First-principles data

We ran r2SCAN meta-GGA on the Au$_\text{i}$ defect in monoclinic hafnia (P2$_{1}$/c) (net spin 0 μB at charge +1 and 1 μB at charge 0) (remark: one charge is never the lowest (negative U); the host also self-traps holes; such energies were too low in their lab check) and found that its vertical luminescence energy for valence-band hole capture, initial defect charge 0 is 2.09 eV and its vertical optical transition energy for hole ionization at q = +1 is 4.33 eV.